Simulation summary

crystal & space group & theory & remark & magnetic moment per atom [μB/atom] & experiment \\
\hline
barium copper oxide BaCu$_2$O$_3$ & P4$_1$2$_1$2 & DFT (r2SCAN) & - & 0.00 & - \\
cesium lithium yttrium phosphide Cs$_2$LiYP$_2$ & P-4m2 & DFT (r2SCAN) & - & 0.00 & - \\
Heusler GaNi$_2$V & - & DFT (PBE) & - & 0.00 & - \\
CLi$_2$O$_3$ & C2/m & r2SCAN+rVV10 & - & 0.00 & - \\
Cu3Au-type Pt$_3$Zn & - & DFT (r2SCAN) & - & 0.00 & - \\
intermetallic VRh$_3$Ir$_4$ & P4/mmm & DFT (r2SCAN) & - & 0.00 & - \\
CsBiGeS4 & P21 & r2SCAN+rVV10 & - & 0.00 & - \\
intermetallic TcAl$_2$ & Cmcm & DFT (r2SCAN) & - & 0.00 & - \\
intermetallic SrSmIr & Pnma & DFT (r2SCAN) & 4f moments left out & 0.00 & - \\
B$_4$CN$_4$ & Amm2 & DFT (PBE) & - & 0.00 & - \\
potassium sodium platinum hydride KNaPtH$_4$ & Pmmm & r2SCANh & - & 0.00 & - \\
CeRe4B4 & P42/n & DFT (r2SCAN) & - & 0.11 & - \\
radium copper oxide Ra$_4$CuO$_5$ & Cmcm & r2SCAN+rVV10 & - & 0.00 & - \\
Cl$_3$GaH$_3$P & P6$_3$mc & r2SCAN+D4 & - & 0.00 & - \\
iridium vanadium oxide IrVO$_4$ & P2/c & DFT (r2SCAN) & - & 0.01 & - \\
intermetallic Cs$_2$Au$_4$Be & F-43m & DFT (r2SCAN) & - & 0.00 & - \\
strontium osmium nitride Sr$_3$OsN$_3$ & P6$_3$/m & DFT (r2SCAN) & - & 0.00 & - \\
schreibersite (Fe$_3$P) & - & DFT (PBE) & - & 1.41 & saturation moment per atom = 1.35 μB \\
BrF$_6$K & R-3 & PBE0 & - & 0.00 & - \\
intermetallic LiSr$_3$Rh & P6$_3$/mmc & r2SCAN+rVV10 & - & 0.00 & - \\
Co4InSe4 & Cmmm & DFT (r2SCAN) & - & 0.00 & - \\
barium titanium technetium oxide Ba$_3$Ti$_2$Tc$_2$O$_{11}$ & Pm & r2SCAN+U & - & 0.00 & - \\
orthorhombic H$_2$NNa & - & DFT (r2SCAN) & - & 0.00 & - \\
ClFO$_3$Si$_2$ & P3 & optB86b-vdW & - & 0.00 & - \\